{"compound": "MoRh5", "space_group": "P-62m, #189", "method": "r2SCAN meta-GGA", "shortest Rh–Rh bond length [Å]": 2.67, "distance between the nearest molybdenum and rhodium atoms [Å]": 2.68}
{"compound": "C10H11FINO2", "space_group": "P-1, #2", "method": "r2SCAN+rVV10", "distance between the nearest carbon and iodine atoms [Å]": 2.10}
{"compound": "La2AgAlS5", "space_group": "Cmc21, #36", "method": "r2SCAN meta-GGA", "distance between the nearest aluminum and sulfur atoms [Å]": 2.25, "distance between the nearest silver and sulfur atoms [Å]": 2.51, "distance between the nearest lanthanum and sulfur atoms [Å]": 2.82}
{"compound": "KBaUCl6", "space_group": "P-31c, #163", "method": "r2SCAN+U", "distance between the nearest uranium and chlorine atoms [Å]": 2.78, "distance between the nearest barium and chlorine atoms [Å]": 3.08, "distance between the nearest potassium and chlorine atoms [Å]": 3.19}
{"compound": "SmPd2Si", "space_group": "Pnma, #62", "method": "r2SCAN meta-GGA", "distance between the nearest palladium and silicon atoms [Å]": 2.50, "distance between the nearest samarium and palladium atoms [Å]": 2.98}
{"compound": "Y8CAs3Se4", "space_group": "R-3m, #166", "method": "r2SCAN meta-GGA", "distance between the nearest yttrium and carbon atoms [Å]": 2.61, "distance between the nearest yttrium and arsenic atoms [Å]": 2.82, "distance between the nearest yttrium and selenium atoms [Å]": 2.91}
{"compound": "Sc2CrAgC", "space_group": "P4/mmm", "method": "r2SCAN meta-GGA", "distance between the nearest chromium and carbon atoms [Å]": 1.93, "distance between the nearest scandium and carbon atoms [Å]": 2.30, "distance between the nearest scandium and silver atoms [Å]": 3.01}
{"compound": "CaAl2Se4", "space_group": "I422, #97", "method": "r2SCAN+rVV10", "distance between the nearest aluminum and selenium atoms [Å]": 2.39, "distance between the nearest calcium and selenium atoms [Å]": 3.18}
{"compound": "Li2MgHfSe4", "space_group": "P2/m, #10", "method": "r2SCAN meta-GGA", "distance between the nearest hafnium and selenium atoms [Å]": 2.66, "distance between the nearest magnesium and selenium atoms [Å]": 2.71, "distance between the nearest lithium and selenium atoms [Å]": 2.72}
{"compound": "Ho2Ru2O7", "space_group": "Fd-3m, #227", "method": "r2SCAN meta-GGA", "distance between the nearest ruthenium and oxygen atoms [Å]": 1.99, "distance between the nearest holmium and oxygen atoms [Å]": 2.19}
{"compound": "PrRu4As12", "space_group": "Im-3", "method": "r2SCAN meta-GGA", "distance between the nearest ruthenium and arsenic atoms [Å]": 2.45, "distance between the nearest praseodymium and arsenic atoms [Å]": 3.25}
{"compound": "LaMg2As2", "space_group": "P-3m1, #164", "method": "r2SCAN meta-GGA", "distance between the nearest magnesium and arsenic atoms [Å]": 2.64, "distance between the nearest lanthanum and arsenic atoms [Å]": 3.16}
{"compound": "SrSn2", "space_group": "P63mc", "method": "r2SCAN meta-GGA", "shortest Sn–Sn bond length [Å]": 2.92, "distance between the nearest strontium and tin atoms [Å]": 3.34}
{"compound": "SrAl(PO4)2", "space_group": "P-3m1, #164", "method": "r2SCAN meta-GGA", "distance between the nearest phosphorus and oxygen atoms [Å]": 1.53, "distance between the nearest aluminum and oxygen atoms [Å]": 1.86, "distance between the nearest strontium and oxygen atoms [Å]": 2.69}
{"compound": "SrB2S4", "space_group": "Cc, #9", "method": "r2SCAN meta-GGA", "distance between the nearest boron and sulfur atoms [Å]": 1.78, "distance between the nearest strontium and sulfur atoms [Å]": 3.09}
{"compound": "ordered Rb0.375K0.5Na0.125Br", "space_group": "R-3m, #166", "method": "r2SCAN+rVV10", "distance between the nearest sodium and bromine atoms [Å]": 3.18, "distance between the nearest potassium and bromine atoms [Å]": 3.24, "distance between the nearest rubidium and bromine atoms [Å]": 3.36}
{"compound": "CaAl2(NH2)8", "space_group": "Pc, #7", "method": "r2SCAN+rVV10", "distance between the nearest nitrogen and hydrogen atoms [Å]": 1.01, "distance between the nearest aluminum and nitrogen atoms [Å]": 1.85, "distance between the nearest calcium and nitrogen atoms [Å]": 2.52}
{"compound": "MoFeGa", "space_group": "P-62m, #189", "method": "r2SCAN meta-GGA", "distance between the nearest iron and gallium atoms [Å]": 2.49, "distance between the nearest molybdenum and iron atoms [Å]": 2.55}
{"compound": "Sr2SnMoO6", "space_group": "P21/c, #14", "method": "r2SCAN meta-GGA", "distance between the nearest molybdenum and oxygen atoms [Å]": 2.01, "distance between the nearest tin and oxygen atoms [Å]": 2.04, "distance between the nearest strontium and oxygen atoms [Å]": 2.49}
{"compound": "LaYNi4", "space_group": "F-43m, #216", "method": "r2SCAN meta-GGA", "shortest Ni–Ni bond length [Å]": 2.53, "distance between the nearest lanthanum and nickel atoms [Å]": 2.99, "distance between the nearest yttrium and nickel atoms [Å]": 2.99}
{"compound": "Li3Pu2HfSe6", "space_group": "C2/m, #12", "method": "r2SCAN meta-GGA", "distance between the nearest lithium and selenium atoms [Å]": 2.69, "distance between the nearest hafnium and selenium atoms [Å]": 2.71, "distance between the nearest plutonium and selenium atoms [Å]": 2.92}
{"compound": "SrScIn", "space_group": "P4/nmm, #129", "method": "r2SCAN meta-GGA", "distance between the nearest scandium and indium atoms [Å]": 2.97, "distance between the nearest strontium and indium atoms [Å]": 3.41}
{"compound": "Cs2PbCl3F", "space_group": "Immm, #71", "method": "r2SCAN+rVV10", "distance between the nearest lead and fluorine atoms [Å]": 2.37, "distance between the nearest lead and chlorine atoms [Å]": 2.81, "distance between the nearest cesium and chlorine atoms [Å]": 3.40}
{"compound": "Ca2CoTiO6", "space_group": "P21/c, #14", "method": "r2SCAN+U", "distance between the nearest cobalt and oxygen atoms [Å]": 1.87, "distance between the nearest titanium and oxygen atoms [Å]": 1.94, "distance between the nearest calcium and oxygen atoms [Å]": 2.34}